First-principles data

the gas-phase reaction WOBr2 → WBr2 + O; r2SCAN+rVV10//PBE0-D3(BJ) (remark: not checked against measurements; a ground state's spin is unsure); molar reaction enthalpy at 298 K: 749.5 kJ/mol
gas-phase reaction Pb(NEt2)4 → PbH(NEt2)3 + EtN=CHMe; ωB97M(2)//PBE0-D3(BJ) (remark: not checked against measurements); enthalpy change of the reaction at 298 K: 60.4 kJ/mol
gas-phase reaction Si(CH3)2(N(CH3)2)2 + SiCl(OSiH3)3 → SiCl(CH3)2(N(CH3)2) + Si(OSiH3)3(N(CH3)2), second reactant: a molecular model of a chloride; surface modeled: silica; r2SCAN-D4//ωB97X-D3(BJ) (remark: not checked against measurements); ΔH of reaction at 298 K: -26.4 kJ/mol
the gas-phase reaction CH3CH2SH + Si(O)(OSiH3)3 → CH2CH2SH + Si(OH)(OSiH3)3, second reactant: a molecular model of a non-bridging oxygen, which is an Si-O radical; surface modeled: silica; CCSD(T)//ωB97X-D3(BJ) (remark: not checked against measurements); ΔH of reaction at 298 K: -95.0 kJ/mol